First-principles data

r2SCAN+SOC gives Fe$_{2}$Pt$_{9}$Cu (P4/mmm) a Fe orbital magnetic moment (spin quantization axis along c) of 0.068 μ_B, an orbital moment μ$_{L}$ of Fe for spins parallel to the a axis of 0.064 μ_B and an orbital moment μ$_{L}$ of Cu for spins parallel to the a axis of 0.011 μ_B.

r2SCAN+SOC gives MnPd$_{9}$Bi$_{2}$ (P4/mmm) a Mn orbital magnetic moment (spin quantization axis along c) of 0.015 μ_B and an orbital moment μ$_{L}$ of Mn for spins parallel to the a axis of 0.020 μ_B.

r2SCAN+SOC predicts that CaMnOS (Pnma) has a local orbital moment on Mn with [1 0.23 0] as the spin quantisation axis of 0.004 μ_B and a local orbital moment on Mn with [−0.10 1 0] as the spin quantisation axis of 0.002 μ_B.

r2SCAN+SOC gives MgFe$_{2}$O$_{4}$ (C2/m) a local orbital moment on Fe with [1 0.75 0.15] as the spin quantisation axis of 0.016 μ_B and a local orbital moment on Fe with [0.16 0.37 1] as the spin quantisation axis of 0.016 μ_B.

r2SCAN+SOC gives ZrCrAl$_{6}$ (P4/mmm) a Cr orbital magnetic moment (spin quantization axis along c) of -0.006 μ_B, an orbital moment μ$_{L}$ of Zr for spins parallel to the a axis of -0.005 μ_B and an orbital moment μ$_{L}$ of Cr for spins parallel to the a axis of -0.005 μ_B.

r2SCAN+SOC gives Sr$_{2}$Co$_{2}$GaC (Immm) an orbital magnetic moment of cobalt with spins along [140] of 0.058 μ_B.

r2SCAN+SOC gives La$_{2}$MnCo$_{2}$ (Immm) a local orbital moment on La with [0 0.12 1] as the spin quantisation axis of -0.004 μ_B, a local orbital moment on Mn with [0 0.12 1] as the spin quantisation axis of 0.016 μ_B, a local orbital moment on Co with [0 0.12 1] as the spin quantisation axis of 0.053 μ_B, a local orbital moment on La with [0 1 −0.05] as the spin quantisation axis of -0.012 μ_B, a local orbital moment on Mn with [0 1 −0.05] as the spin quantisation axis of 0.004 μ_B and a local orbital moment on Co with [0 1 −0.05] as the spin quantisation axis of 0.059 μ_B.

r2SCAN+SOC gives VSb(PO$_{4}$)$_{2}$ (P2$_{1}$/m) a local orbital moment on V with [1 0 0.36] as the spin quantisation axis of -0.035 μ_B.

r2SCAN+SOC gives RbGdS$_{2}$ (R$\bar{3}$m) a local orbital moment on Gd with [0.12 0.23 1] as the spin quantisation axis of 0.018 μ_B and an orbital moment μ$_{L}$ of Gd for spins parallel to the a axis of 0.017 μ_B.

r2SCAN+SOC gives Fe$_{3}$Si (P6$_{3}$/mmc) a Fe orbital magnetic moment (spin quantization axis along c) of 0.053 μ_B, a Si orbital magnetic moment (spin quantization axis along c) of -0.003 μ_B, an orbital moment μ$_{L}$ of Fe for spins parallel to the a axis of 0.054 μ_B and an orbital moment μ$_{L}$ of Si for spins parallel to the a axis of -0.002 μ_B.

r2SCAN+SOC predicts that Cr(C$_{3}$H$_{6}$O)$_{2}$(SCN)$_{2}$ (P$\bar{1}$) has a local orbital moment on Cr with [1 0.73 0.56] as the spin quantisation axis of -0.029 μ_B and a local orbital moment on Cr with [0.04 −0.54 1] as the spin quantisation axis of -0.011 μ_B.

r2SCAN+SOC predicts that CaCoGa$_{2}$ (Cmcm) has a Co orbital magnetic moment (spin quantization axis along c) of 0.077 μ_B.